Computed values

Within DFT (PBE), Nb2W2S5Se3 (space group P3m1) (remark: doubtful: it includes the strain energy of another functional's geometry) is found to have a ΔHf of -0.8 eV/atom.
Ag5In3Sn4 (space group Pmm2) was studied in DFT (r2SCAN) (remark: doubtful: it includes the strain energy of another functional's geometry), where its ΔHf equals 0.1 eV/atom.
Within DFT (PBE), BaCaZr2O6 (space group P4/mmm) is found to have a ΔHf of -3.2 eV/atom.
LaPtZnGa (space group R3m) was studied in DFT (r2SCAN) (remark: doubtful: it includes the strain energy of another functional's geometry), where its ΔHf equals -0.8 eV/atom.
Within DFT (PBE), Mn2PI (space group P3m1) (remark: not the ground state; doubtful: it includes the strain energy of another functional's geometry) is found to have a ΔHf of 0.2 eV/atom.
Within DFT (PBEsol), MnHg2Sn2 (space group Fmmm) is found to have a ΔHf of 0.1 eV/atom.
Ta4CN3 (space group Pm-3m) was studied in SevenNet-l3i5 (machine-learned potential), where its ΔHf equals -0.8 eV/atom.
CrPS3 (space group C2/m) was studied in DFT (r2SCAN) (remark: doubtful: it includes the strain energy of another functional's geometry), where its ΔHf equals -0.5 eV/atom.
Within PBE+D3(BJ), BiSbGa2Te6 (space group Pm) is found to have a ΔHf of -0.2 eV/atom.
Within rev-vdW-DF2, B2NAs (space group P3m1) is found to have a ΔHf of 0.3 eV/atom.
Ge2Au2Te5 (space group P-3m1) (P-3m1 order with 0% unlike pairs) was studied in DFT (PBEsol), where its ΔHf equals -0.1 eV/atom.
Within PET-MAD-S 1.6 (machine-learned potential), Al2Ag3In3 (space group P-6m2) is found to have a ΔHf of 0.1 eV/atom.
Within DFT (PBEsol), Ga2Al2N3P (space group Pm) is found to have a ΔHf of -0.7 eV/atom.
NaPbI3 (space group Pm-3m) was studied in LDA+SOC (remark: doubtful: it includes the strain energy of another functional's geometry), where its ΔHf equals -0.9 eV/atom.
Within DFT (PBE), NiAgCu2 (space group R3m) is found to have a ΔHf of 0.1 eV/atom.
GePbCSn (space group P3m1) was studied in DFT (PBE) (remark: doubtful: it includes the strain energy of another functional's geometry), where its ΔHf equals 0.8 eV/atom.
Within DFT (PBE), Hf3GeO8 (space group C2/m) is found to have a ΔHf of -3.0 eV/atom.
AuAg7InBi (space group Pm) was studied in LAK, where its ΔHf equals 0.0 eV/atom.
Within DFT (PBEsol), OsFeSb3As (space group Pm) is found to have a ΔHf of -0.1 eV/atom.
Within DFT (PBE), Sr2SeCl2 (space group Ibam) is found to have a ΔHf of -2.2 eV/atom.
MgSn2ZnO4 (space group P3m1) was studied in DFT (PBE) (remark: doubtful: it includes the strain energy of another functional's geometry), where its ΔHf equals -1.4 eV/atom.
Within TPSS, TaNb2VO10 (space group Pm) (remark: doubtful: it includes the strain energy of another functional's geometry) is found to have a ΔHf of -2.5 eV/atom.
Within DFT (r2SCAN), Sn2AsF (space group Pmn21) (remark: doubtful: it includes the strain energy of another functional's geometry) is found to have a ΔHf of -0.8 eV/atom.
Within rev-vdW-DF2, ZnPb2WO5 (space group P3m1) is found to have a ΔHf of -1.2 eV/atom.